1. monoclinic HfO$_{2}$($\bar{1}$11) hydroxylated to 2.3 terminal OH/nm² and 2.3 bridging OH/nm², with 2.3 H$_{2}$O/nm², reaction O-H* + HfCl4 → O-HfCl3* + HCl (first ligand exchange), A$_{cell}$ = 1.31 nm²: rev-vdW-DF2//r²SCAN+rVV10 (remark: r2SCAN+rVV10 missed its lab check on barriers; a higher saddle may lie on the way; other bonds change too; the path ends above the lowest product, and the step's own rise may be far lower; the products lie above the transition state; the saddle covers only part of the step; the saddle may be that of another motion) overall barrier height including desorption, max(E$_{j}$ − E$_{i}$) over all states i and later states j 1.83 eV